Measurements on Sc2O3 (Mn2O3 type, Ia-3) find a formation enthalpy of -1908.6 kJ/mol, or -3.9563 eV/atom (298 K). Calculations on Sc2O3 in R-3 with DFT-r2SCAN yield a formation energy from the elements of -3.83 eV atom⁻¹.
Calculations on Mg2(CH2O2N)(BO3) in P21 with DFT-HSE06 yield a theoretical minimum direct energy gap of 6.15 eV.
With G0W0 from r2SCAN, we obtain for BeB2O4 in Pc a theoretical direct–fundamental quasiparticle gap difference (G₀W₀, electron–hole interaction neglected) of 0.12 eV.
With G0W0 from r2SCAN (with r2SCAN's spin-orbit coupling added), we obtain for Rb2YSbSe2S2 in R-3m a theoretical lowest direct G₀W₀ quasiparticle gap including SOC of 2.30 eV and a theoretical energy difference between the lowest direct and fundamental quasiparticle gaps (G₀W₀ including spin–orbit coupling) of 0.67 eV.
Calculations on NaAgXeO2 in P21/c with DFT-r2SCAN yield a cell volume per atom of 23.5 Å³ per atom.
With DFT (HSE06), we obtain for ZnGaMoO4 in R3m (start: HSE06) a HSE06 starting-point band gap for G0W0 of 1.77 eV.
Calculations on MnGa2Si3 in Cmcm with DFT-r2SCAN yield a largest local moment of 2.37 μB, a saturation magnetic polarisation J_s of 0.00 T, a spin polarization ratio at the Fermi energy (absolute value) of 0.00 % and an energy gain of the FM state over the most stable alternative spin configuration of -128 meV per magnetic atom.
With DFT-r2SCAN, we obtain for RaAu2SnS4 in Pban a cell volume per atom of 28.6 Å³ per atom.
With DFT-r2SCAN, we obtain for the (151) surface of Lu2NiIn2Sn4 in Cmmm (no spin) an electron work function of 4.00 eV.
With PBEsol+DMFT at 600 K with a fixed double counting, we obtain for MgCo4NiSi2 in P4/mmm (double counting: fixed, bands: pbesol, kelvin: 600) a magnetic-ion contribution to the states at the poorer edge of the DMFT gap (0 if there is no gap or a wide band sets it) of 0.00 %.
Calculations on Ag3V4O12 in C2 with DFT-r2SCAN yield an elastic shear modulus of 15 GPa and a modulus of elasticity in tension of 42 GPa.
With DFT-r2SCAN, we obtain for NbFe4Ru2Al5 in P2/m a magnetic moment per atom of 0.00 Bohr magnetons per atom.